First-principles data

Calculations on Ti2Ni3Si [P63/mmc] with r2SCAN meta-GGA yield a compression modulus of 197 GPa.
Calculations on ordered YTe0.5S0.5 [R3m] with a learned potential, quasi-harmonic to first order, on a structure that the potential relaxed and DFT didn't yield a mean linear thermal expansivity at 300 K calculated with a machine-learned force field (MLFF) of 10.0 ppm/K, a mean linear thermal expansion coefficient from 300 to 1000 K predicted by a machine-learning potential of 10.5 ppm/K, an average Grüneisen parameter at 300 K from a machine-learning potential of 1.59, an αV KT (300 K, ML potential) of 2.54 MPa/K, an axial thermal expansivity along a at T = 300 K using a machine-learned force field of 10.1 ppm/K and an αb (300 K, MLIP) of 10.1 ppm/K.
Calculations on rocksalt BaO with G₀W₀@HSE06 yield a minimum direct G0W0 band gap (HSE06 starting point) of 4.30 eV and a minimum direct gap minus fundamental gap (G0W0 on HSE06) of 0.00 eV. In the lab, BaO (Fm-3m) shows a smallest direct gap of 3.98 eV (NaCl type, single crystal, 2 K, direct gap at X point).
Calculations on Mn3Ir [P63/mmc] with r2SCAN, by a search for non-collinear orders yield a net magnetic moment (non-collinear calculation) of 0.00 μB per formula unit.
Calculations on O7 Pb1 Ti3 [P21/m] with r2SCAN+rVV10 yield a mean atomic volume of 12.1 Å^3/atom.
Calculations on Mo1 N3 Y1 [C2/c] with r2SCAN meta-GGA yield a shear modulus of 43 GPa and a Young's modulus of elasticity of 105 GPa.
With r2SCAN meta-GGA, we obtain for ZrNbCu [P4/nmm] a compression modulus of 136 GPa.
Calculations on Fe2Co3 [I4/mmm] with r2SCAN meta-GGA yield a ΔHf of -0.18 eV per atom.
With r2SCAN meta-GGA, we obtain for ordered Hf0.5Zr0.5Co2B2 [P4/mmm] a magnetization M of 0.00 μB/atom.
With r2SCAN meta-GGA, we obtain for perovskite YCrO3 a net magnetisation per magnetic atom with non-collinear spins allowed of 0.00 μB.
Calculations on Bi2 Ge1 S4 [R-3m] with HSE06 hybrid DFT yield a calculated band-gap energy of 1.14 eV.
With r2SCAN meta-GGA, we obtain for the (11-21) Ca2 Sn3 Zn1 surface [P63/mmc] a surface energy of 0.79 J/m^2.
Calculations on Ga2 Hg3 Se6 [R3] with HSE06 hybrid DFT yield a calculated band-gap energy of 1.09 eV.
Calculations on Be1 F4 Na2 [P21/c] with r2SCAN meta-GGA yield a shear modulus of 19 GPa and a Young's modulus of elasticity of 50 GPa.
Calculations on Mn2 O8 Ti3 [P4332] with HSE06 hybrid DFT yield a ΔHf of -2.85 eV per atom.
Calculations on Al17 N3 O21 [P1] with HSE06 hybrid DFT yield a calculated band-gap energy of 5.87 eV.
With HSE06 hybrid DFT, we obtain for ordered Ge0.125Si0.875 [P-43m] a calculated band-gap energy of 0.96 eV.
Calculations on KGeP [P63mc] with AFQMC on cohesion (against r2SCAN) yield a change in cohesive energy on going from DFT to auxiliary-field QMC of 0.06 eV per atom.
Calculations on the (131) B3 Fe1 Mn1 surface [Cmcm] with r2SCAN meta-GGA yield a surface energy of 1.87 J/m^2.
With r2SCAN meta-GGA, we obtain for the (010) Ag3 P1 S4 surface [Pmn21] an ionization potential of 5.67 eV.
With r2SCAN meta-GGA, we obtain for In2Nb3S6 [P-62m] a mean atomic volume of 23.2 Å^3/atom.
Calculations on Zr3Te4 [Cmmm] with the RPA on formation and cohesion (on r2SCAN's orbitals) (remark: from hcp Zr) yield a formation energy E_f at the RPA level of -0.92 eV per atom.
Calculations on ordered PtSe0.25S0.75 [P-4m2] with r2SCAN meta-GGA yield a compression modulus of 137 GPa.
With r2SCAN meta-GGA, we obtain for K1 N1 O3 Si2 [P6322] a mean atomic volume of 13.8 Å^3/atom.